With DD-PBE0 on r2SCAN geometries, we obtain for interstitial Ru in amorphous Al<sub>2</sub>SiO<sub>5</sub> (charge 0, mean over cells' lowest sites) (remark: not checked against measurements; a learned potential made the glass) a solution energy (against a free Ru atom) of -1.64 eV.
With optB86b-vdW on r2SCAN geometries, we obtain for the Co<sub>Si</sub> defect in tungsten disilicide [I4/mmm] (rich limits set by the pure elements or spontaneous vacancies, ignoring other compounds) (remark: not checked against measurements; may not be converged with the cell's size; the lone guest isn't fully relaxed) a solution energy (W-rich, Co from bulk Co) of 1.35 eV and a solution energy (Si-rich, Co from bulk Co) of 1.82 eV.
Calculations on one Cl2 molecule in a-SiCN:H with 21 at.% H (modeled as Si<sub>46</sub>N<sub>32</sub>C<sub>26</sub>H<sub>28</sub>) (at one cell's lowest site, centred 1.57 Å from the nearest atom of the undisturbed glass, closest contact Cl to N 2.03 Å) with rev-vdW-DF2 on r2SCAN+rVV10 geometries (remark: not checked against measurements; the glass is a bond-switching model; for the intact gas, which may also react with the glass; the gas is partly an ion, which semilocal DFT favours) yield a solution energy (from the free gas, negative if bound) of 1.47 eV.
Calculations on interstitial W in TiAlN2 [I41/amd] (an ordered alloy) with PBEsol on r2SCAN geometries (remark: not checked against measurements; it pushes an atom of Al off its site) yield a solution energy (against bulk W) of 10.07 eV.
Calculations on one Ar atom in glassy SiO_x at x = 1.75 (Si<sub>40</sub>O<sub>70</sub> structural model) (at one cell's lowest site, centred 3.2 Å from the nearest atom of the undisturbed glass, closest contact Ar to O 3.25 Å) with r2SCAN+rVV10 (remark: not checked against measurements; the glass is a bond-switching model) yield a solution energy (from the free gas, negative if bound) of -0.30 eV and a zero-point correction to the solution energy of 0.01 eV.
With DFT-r2SCAN, we obtain for an extra In atom in amorphous fluorosilicate glass (SiOF) with 7% F (charge +1, Fermi level at mid-gap, mean over cells' lowest sites) (remark: not checked against measurements; the glass is a bond-switching model) a solution energy (against bulk In) of 0.34 eV and a solution energy (against a free In atom) of -2.06 eV.
With DFT-r2SCAN, we obtain for an extra Mg atom in amorphous MgAl2O4 (charge +2, Fermi level at mid-gap, mean over cells' lowest sites) (remark: not checked against measurements; a learned potential made the glass) a solution energy (against bulk Mg) of -1.76 eV and a solution energy (against a free Mg atom) of -3.47 eV.
Calculations on the Cu<sub>C</sub> defect in dimolybdenum carbide [Pbcn] with DFT-r2SCAN (remark: not checked against measurements) yield a solution energy (against bulk Cu and diamond) of 4.53 eV.